DFT results

4H-SiC (P63mc), Mo on C's site, 4H polytype, hexagonal (h) C site, neutral, Mo relaxed off the site, like an interstitial beside a vacancy by r2SCAN meta-GGA => closest Mo···Si contact distance among Si atoms adjacent to Mo or to its site before relaxation 2.19 Å, Mo–Si bond-stretching force constant (closest Si atom among the neighbours of Mo and of its original site) 21.4 eV/Å², Mo–Si distance for the 2nd to 3rd nearest Si atoms among the neighbors of Mo and of its initial site 2.22 Å, Mo–Si bond-stretching force constant k (2nd–3rd closest Si among the neighbours of Mo and of its original site) 17.1 eV/Å², length of each of the 2 shortest Mo–C contacts, counting neighbors of Mo and of its unrelaxed position 2.35 Å, Mo–C stretching force constant for the 2 nearest C atoms among the neighbors of Mo and of its initial site 6.5 eV/Å²
diamond cubic Si (Fd-3m), Mo on Si's site, neutral, 2 unpaired electrons by r2SCAN meta-GGA => Mo–Si distance to the 4 nearest Si neighbors 2.45 Å, longitudinal force constant Φ$_L$(Mo–Si) for the 4 Si atoms nearest to Mo 9.1 eV/Å²